Simulation summary

[r²SCAN+D3(BJ)-ATM] hexagonal CdTe, Ga_Cd, substituted fraction x = 1/18 (remark: doubtful): total spin moment per cell = 0.500 Bohr magnetons, maximum local spin moment = 0.123 Bohr magnetons
[r²SCAN+SOC] PtTa(101) surface [P4/mmm], thickness t = 9.2 Å: electron work function = 4.92 eV
[BEEF-vdW] Ca3InPt8 [R3m], Sn_In, substituted fraction x = 1/4: DOS within ~0.4 eV of EF = 0.487 states/eV per atom
[LAK] Ba2Ir2S3O [Pm] (remark: doubtful: it includes the strain energy of another functional's geometry): mixing energy relative to BaIrO2 and BaIrS2 in the Cmcm structure = 65.16 meV/atom
[r²SCAN+rVV10] Au2CoLa5(010) surface [Pbam], thickness t = 18.6 Å: surface energy γ = 1.01 J/m²
[HSE] In5N6Sc [P31m], As_N (site 2 of 3), substituted fraction x = 1/18: theoretical largest gap near EF = 1.224 eV, theoretical ε(lowest unoccupied) − ε(highest occupied) = 1.224 eV
[WC] CaLa2O4 [Fd-3m], N_O, substituted fraction x = 1/32 (remark: doubtful: it includes the strain energy of another functional's geometry): substitutional energy = 5.32 eV
[r²SCAN] AsB24C5 [Cm], middle pair (remark: doubtful: the cells may differ in a second way, such as a distortion that only some of them made, so their differences needn't come from the stated change): unit-cell parameter a = 10.39 Å, unit cell dimension b = 11.44 Å, lattice constant c = 8.910 Å
[HSE] gamma-TiAl [P4/mmm], Co substituting for Al, 1 in 16 (remark: doubtful: the cells may be in different spin or electronic states, so their differences needn't come from the stated change): DOS within ~0.4 eV of EF = 0.460 states/eV per atom
[GGA-PBEsol] Sb3Sn(10-11) surface [R-3m], thickness t = 12.3 Å (remark: doubtful: the cells may differ in a second way, such as a distortion that only some of them made, so their differences needn't come from the stated change): surface energy γ = 0.38 J/m²
[BEEF-vdW] rhombohedral N3Na, neutral Na_i, 32-atom supercell (remark: doubtful: the moment doesn't fit the electron count, so bands are partly filled on this k-mesh): theoretical largest gap near EF = 2.792 eV, theoretical ε(lowest unoccupied) − ε(highest occupied) = 0.000 eV
[HSE] FO3ScSr2(100) surface [P4/nmm], thickness t = 4.0 Å: ⟨dNN⟩ = 2.164 Å, slab thickness d between the centres of the outermost atoms = 2.430 Å, minimum interatomic distance = 1.956 Å
[r²SCAN+D3(BJ)-ATM] In2Al5P3As4 [R3m], Sn substituting for P (next to 4 Al), 1 in 9: total spin moment per cell = 1 Bohr magnetons, maximum local spin moment = 0.161 Bohr magnetons
[r²SCAN+rVV10+SOC] Al3CNi9 [P4/mmm], Pb_Al (site 1 of 2), 16.7% Pb-doped (remark: doubtful: the average over energy may be far from the value at the Fermi level itself, and can even change the other way): DOS within ~0.4 eV of EF = 0.577 states/eV per atom
[HSE] half-Heusler AsIrZr: theoretical band gap Eg = 1.08 eV
[HSE] As3Ga6PSb2 [C222], neutral As_Ga (next to 2 As and 2 Sb), pure-element reservoirs, 24-atom supercell (remark: doubtful: it includes the strain energy of another functional's geometry): defect formation enthalpy ΔHf = 2.02 eV
[SCAN+rVV10] Cu2SSe3SnZn [P1], Cl_S, substituted fraction x = 1/4: theoretical largest gap near EF = 0.400 eV, theoretical ε(lowest unoccupied) − ε(highest occupied) = 0.000 eV; vs observed: Cu2ZnSn(S0.25Se0.75)4 (alloy, kesterite, I-4): optical gap = 1.1 eV (film, solar cell absorber, S/(S+Se) ratio by EDS, external quantum efficiency)
[r²SCAN] BiCu2Pd9 [P4/mmm]: DOS within ~0.4 eV of EF = 0.784 states/eV per atom
[r²SCAN+D3(BJ)-ATM] S6Se2Sn3V [Cm], neutral Cu_i, pure-element reservoirs, 24-atom supercell (remark: doubtful: it includes the strain energy of another functional's geometry): defect formation enthalpy ΔHf = -1.25 eV
[MS-B86bl] stannite Cu2Se4SnZn, Rh_Sn, substituted fraction x = 1/4 (remark: doubtful: it includes the strain energy of another functional's geometry): substitutional energy = 1.40 eV
[GGA-PBEsol] ordered Mg0.25Zn0.75Se0.25Te0.75 [R3m], neutral Zn_Te (site 3 of 3), pure-element reservoirs, 32-atom supercell: defect formation enthalpy ΔHf = 3.31 eV
[HSE] AgMg4SrZn2 [R-3m], Cd_Ag, substituted fraction x = 1/4: substitutional energy = 0.24 eV
[rev-vdW-DF2] AlMoN2Ta2 [P21/m], Zr_Ta (site 1 of 2), substituted fraction x = 1/8: DOS within ~0.4 eV of EF = 0.352 states/eV per atom
[HLE17] Cl6K2Mn [Fm-3m] (remark: doubtful): theoretical largest gap near EF = 0.941 eV